Calculated properties

At the r²SCAN level, GaZnRhCr (F-43m) shows a mean Bader charge (Cr) of 0.69 e, a mean Bader charge (Rh) of -0.97 e, a mean Bader charge (Zn) of 0.16 e and a mean Bader charge (Ga) of 0.12 e.
At the r²SCAN level, UTl6O6 (R-3) shows a mean electron mass of 7.50 electron masses.
According to r2SCAN+rVV10, InI (Cmcm) has an electron mass (along c) of 0.16 m_e, an electron mass (along a) of 0.23 m_e and an electron mass (along b) of 0.55 m_e.
According to r2SCAN shifted to the HSE06 gap, zeolite ABW-type LiZnAsO4·H2O has a refractive index at 589 nm (along a) of 1.62, a refractive index at 589 nm (along b) of 1.62 and a refractive index at 589 nm (along c) of 1.64.
According to r2SCAN+U+rVV10, Ti3BrCl7 (P1) has an effective density of valence states at 300 K of 1.5e+21 per cm³ and a distance to the next valence band of its spin of 0.15 eV.
According to r2SCAN + spin-orbit coupling, Tl2K2Se2S (C2/m) has a valence spin splitting of 0.00 meV, a valence spin splitting coefficient α of 0.00 eV Å, a conduction spin splitting of 0.00 meV and a conduction spin splitting coefficient α of 0.00 eV Å.
According to r²SCAN, Dy2Pt7In16 (Cmmm) has a nearest neighbours (Pt–In) of 2.73 Å and a nearest neighbours (Dy–Pt) of 3.17 Å.
At the r²SCAN level, Ta3Mo2Ir (Cmmm) shows a unscreened plasma energy of free electrons of 4.55 eV, a least unscreened plasma energy over polarisations of 4.27 eV, a lowest plasmon of 16.15 eV, a sunlight absorbed by an opaque piece of 38 %, a daylight through a 10 nm film of 11 % and a width of hyperbolic range of 0.00 eV.
According to r²SCAN, NiFe2B (Pnma) has a site moments (Fe) of 2.51 μB, a site moments (Ni) of 0.43 μB and a site moments (B) of -0.16 μB.
At the r2SCAN+rVV10 level, VPdSe4 (Cm) shows a net moment of 0.17 μB per atom.
According to r²SCAN, MgSb2O4 (P42/mbc) has a distance to the next valence band of 0.00 eV.
At the r²SCAN level, ZnBaAsH (P3m1) shows a mean electron mass of 0.20 electron masses.
According to r2SCAN+rVV10, C22H27CoO6Ti (P1) has an energy above hull of 217 meV/atom, a cohesive energy of 4.85 eV/atom and a density of 1.53 g/cm³.
At the r2SCAN+rVV10 level, Ag2(NH3)4SO4 (P-421c) shows a volume of 9.5 Å³ per atom.
At the r2SCAN+rVV10 level, VNb2FeSe10 (Pm) shows a mean Bader basin volume (Fe) of 10.9 Å³, a mean Bader basin volume (Nb) of 12.7 Å³, a mean Bader basin volume (V) of 10.1 Å³ and a mean Bader basin volume (Se) of 25.7 Å³.
At the r²SCAN level, SnV4SiC2 (P-6m2) shows a colour CIELAB (L*) of 76, a colour CIELAB (a*) of 1, a colour CIELAB (b*) of 6 and a colour CIELAB (C*) of 6.
According to r²SCAN, InPdPt2 (P4/mmm) has an elastic constant (C11) of 246 GPa, an elastic constant (C12) of 185 GPa, an elastic constant (C13) of 170 GPa, an elastic constant (C33) of 245 GPa, an elastic constant (C44) of 69.4 GPa and an elastic constant (C66) of 90.7 GPa.
At the r²SCAN level, SrMg3Au3 (P63/m) shows a plasma frequency of 4.05 eV, a rms Fermi velocity of 7.26 ×10⁵ m/s, a resistivity times mean free path of 23.1 ×10⁻¹⁶ Ω m², a lowest plasma frequency of 2.90 eV, a highest plasma frequency of 5.69 eV and a resistivity times mean free path along best axis of 12.6 ×10⁻¹⁶ Ω m².
At the r²SCAN level, ordered Mg0.25Zn0.75O (Cm) shows a shear modulus of 44.0 GPa, a Young's modulus of 120 GPa, a Poisson ratio of 0.36, a density of 5.00 g/cm³, a hydrostatic bulk modulus of 143 GPa and a universal anisotropy index of 0.03.
At the r²SCAN level, Rh2NiY (R-3m) shows a nearest neighbours (Ni–Rh) of 2.50 Å, a nearest neighbours (Y–Rh) of 2.98 Å and a nearest neighbours (Y–Ni) of 3.02 Å.
At the r²SCAN level, Os2Sr3O10 (C2/m) shows a distance to the next valence band of 0.92 eV.
At the r²SCAN level, Zn2CuY2 (Immm) shows a plasma frequency of 3.71 eV, a rms Fermi velocity of 3.73 ×10⁵ m/s, a resistivity times mean free path of 14.8 ×10⁻¹⁶ Ω m², a lowest plasma frequency of 3.04 eV, a highest plasma frequency of 4.02 eV and a resistivity times mean free path along best axis of 12.6 ×10⁻¹⁶ Ω m².
According to r²SCAN, NbNiRuIr (Pmmm) has an elastic constant (C11) of 409 GPa, an elastic constant (C12) of 224 GPa, an elastic constant (C13) of 229 GPa, an elastic constant (C22) of 432 GPa, an elastic constant (C23) of 179 GPa and an elastic constant (C33) of 451 GPa.
According to r²SCAN, ordered YIn1.5Ga1.5 (Pmmm) has an electrons per atom (filled shells, Y 4d) of 2.4, a band centre from the Fermi level (filled shells, Y 4d) of -2.41 eV, an electrons per atom (filled shells, In 5s) of 1.1, a band centre from the Fermi level (filled shells, In 5s) of -5.66 eV, an electrons per atom (filled shells, In 5p) of 1.9 and a band centre from the Fermi level (filled shells, In 5p) of -3.35 eV.